Simulation summary

* Zr4Ni3Ge in Pm: PBEsol cell volume per atom 16.9 Å³/atom
* KNbO3 in P4mm: HSE06 calculated Eg^dir 3.83 eV
* (010) Cu3Se2S surface in Cmcm: r2SCAN surface energy σ 0.41 J m⁻²
* Tl2VF7 in Fd-3m: r2SCAN heat of formation -2.56 eV atom⁻¹
* ThHfO4 in I4_1/a: r2SCAN calculated energy gap 5.29 eV
* (001) Pt2SnSb surface in Pmmn: RPBE H adsorption energy (RPBE) -0.01 eV
* Ti24Ge5N21 in P-3m1: PBEsol total magnetic moment per atom 0.00 μB/atom
* Ac2MgGeO6 in Cmc2_1: HSE06 calculated Eg^dir 4.88 eV, calculated Eg (with SOC) 4.70 eV, D_calc 7.01 g cm⁻³, energy above the convex hull of competing phases 114 meV atom⁻¹
* Zr19N20 in I4/m: r2SCAN total magnetic moment per atom 0.00 μB/atom
* MnTiO4 in Cmmm: HSE06 calculated energy gap 1.74 eV
* Ba2ZnPoO6 in Fm-3m: r2SCAN bulk modulus B 123 GPa
* LiZr4Zn7 in P2/m: r2SCAN largest atom-resolved magnetic moment 0.71 μB, saturation magnetisation μ_0M_s 0.26 T, Fermi-level spin polarization magnitude 9 %, energy by which FM order is favored over the best competing order 34 meV per magnetic atom
* CoZr2N2Se2 in R-3m: r2SCAN (remark: the magnetic order is undecided) largest atom-resolved magnetic moment 2.43 μB, saturation magnetisation μ_0M_s 0.00 T
* MgSiN2 in Pmc2_1: r2SCAN heat of formation -1.30 eV atom⁻¹
* TaOCl2 in C2/m: r²SCAN+rVV10 sliding energy barrier 4.91 meV/Å^2, interlayer sliding barrier (at the harder gap if there are two) 4.91 meV/Å^2
* Na15CuMo8O32 in R-3m, (21-31) surface: r2SCAN (remark: may be polar) surface energy σ 0.64 J m⁻²